{"formula": "ZrO₂(110) (P2₁/c)/HfZrO₄(110) (P-1) [baddeleyite (110)]", "xc": "r2SCAN+rVV10 with HSE06 band edges", "valence band offset ΔEv (positive if lower in HfZrO₄) [eV]": -0.00845, "conduction band offset ΔEc (positive if lower in HfZrO₄) [eV]": -0.175}
{"formula": "Na(110) (Im-3m)/Sn(101) (I4₁/amd) stack, lattice match 4", "xc": "r2SCAN+rVV10", "interface separation energy [J m⁻²]": 1.05, "shortest nearest-neighbour distance across the interface [Å]": 3.07, "ΔΦ (Na relative to Sn) [eV]": -1.15}
{"formula": "GaAs/In₀.₂₅Ga₀.₇₅As₀.₄₃₇₅P₀.₅₆₂₅ heterostructure on GaAs(001)", "xc": "HSE06 + spin-orbit coupling", "conduction band offset ΔEc (positive if lower in GaAs) [eV]": 0.0771, "valence band offset ΔEv (positive if lower in In₀.₂₅Ga₀.₇₅As₀.₄₃₇₅P₀.₅₆₂₅) [eV]": 0.217, "calculated energy gap of GaAs [eV]": 1.30, "calculated energy gap of In₀.₂₅Ga₀.₇₅As₀.₄₃₇₅P₀.₅₆₂₅ [eV]": 1.60}
{"formula": "SiGe (46.875% Ge)/Si heterostructure on Si₀.₅₃₁₂₅Ge₀.₄₆₈₇₅(001)", "xc": "HSE06 + spin-orbit coupling", "conduction band offset ΔEc (positive if lower in Si₀.₅₃₁₂₅Ge₀.₄₆₈₇₅) [eV]": -0.410, "valence band offset ΔEv (positive if lower in Si) [eV]": 0.249, "calculated energy gap of Si₀.₅₃₁₂₅Ge₀.₄₆₈₇₅ [eV]": 0.975, "calculated energy gap of Si [eV]": 0.814}
{"formula": "Cmcm YSi(111) on Fddd Ag2SO4(011), fit 2", "xc": "r2SCAN+rVV10 with HSE06 band edges", "remark": "this method failed a lab check: a barrier's change between two metals on one substrate", "barrier height ΦBn [eV]": 0.140, "barrier height ΦBp [eV]": 3.02}
{"formula": "Pbcn FeAl3Si2(001) on F-43m ZnTe(100)", "xc": "r2SCAN+rVV10 with HSE06 band edges", "remark": "this method failed a lab check: a barrier's change between two metals on one substrate", "barrier height ΦBn [eV]": 0.659, "barrier height ΦBp [eV]": 1.37}
{"formula": "P-4m2 InGaP2(100) [zincblende (110)] on F-43m InP(110)", "xc": "r2SCAN+rVV10", "interface separation energy [J m⁻²]": 1.78, "shortest nearest-neighbour distance across the interface [Å]": 2.38, "interface dipole potential [eV]": 0.227}
{"formula": "NbAs(001) (I4₁md) contact to Sb₂S₃(101) (Pnma)", "xc": "r2SCAN+rVV10 with HSE06 band edges", "remark": "this method failed a lab check: a barrier's change between two metals on one substrate", "barrier height ΦBn [eV]": 0.786, "barrier height ΦBp [eV]": 0.999}